## Nb3O15Sr5V [P3m1]
DFT-HSE06 results
theoretical band gap: 4.18 eV

## Cu2S5Sr2U [C2/m]
DFT-HSE06 results
theoretical band gap: 1.51 eV

## Al2AsGaP2 (0 1 0) [Imm2], 5.9 Å thin film
rev-vdW-DF2 results
theoretical band gap: 0.43 eV

## CaGa4NiPd2 [R-3m]
DFT-r2SCAN results
theoretical band gap: 0.00 eV

## GaIr2Nb2Sb [I-42d]
DFT-r2SCAN results
theoretical band gap: 0.55 eV

## YGeS [I4/mmm], (100) surface, 5.6 Å film
vdW-DF3-opt2 results
theoretical band gap: 0.00 eV

## Cd5HgS3Se3 [Cm]
B3LYP results
theoretical band gap: 1.63 eV

## Ca2MgS3 [Immm]
DSH results
theoretical band gap: 4.33 eV